DFT results

RPBE//r2SCAN+rVV10 predicts that the reaction SiH2Cl2(g) → SiH2Cl* + Cl* (dissociative adsorption) at two neighbouring atoms of a step's edge (bare Si and bare Si) on stepped Si(001)-(2×1) with nonrebonded SB steps, H-terminated except at the reaction site (surface supercell of 4.73 nm²) (remark: not checked against measurements) has an adsorption energy prior to reaction, negative for binding of 0.26 eV and an E_rxn (product vs. separated reactants) of -1.38 eV.
ωB97M-V//r2SCAN+rVV10 predicts that the reaction O-H* + B(OEt)3 → O-B(OEt)2* + EtOH (first ligand exchange) on SiO2(101) surface (α-cristobalite) bearing 4.9 OH/nm² as single silanols (surface supercell of 1.63 nm²) (remark: not checked against measurements) has an adsorption energy prior to reaction, negative for binding of -1.10 eV, an energy change on going from the separated reactants to the separated products of -0.37 eV, a reaction energy ΔE, separated reactants → separated products, at the most favorable site found of -0.53 eV, an E(adsorbed products) − E(separated reactants), before desorption of -1.00 eV and an energy of desorption of the gaseous product of 0.63 eV.
RPBE//r2SCAN+rVV10 predicts that the reaction SiH2Cl2(g) → SiH2Cl* + Cl* (dissociative adsorption; SiH2Cl goes to the Ge atom and Cl to the Si atom) at the two atoms of one dimer (bare Si and bare Ge) on otherwise H-terminated Si(001)-(2×1) (surface supercell of 2.36 nm²) (remark: not checked against measurements) has an adsorption energy prior to reaction, negative for binding of 0.13 eV and an E_rxn (product vs. separated reactants) of -1.31 eV.